Computed values

orthorhombic BeZnTa<sub>6</sub>Ga<sub>2</sub> (Amm2, orthorhombic) | WC (remark: doubtful: it includes the strain energy of another functional's geometry) | alloy formation enthalpy from the C2/m parent compounds BeTa<sub>3</sub>Ga and ZnTa<sub>3</sub>Ga: -0.258 meV/atom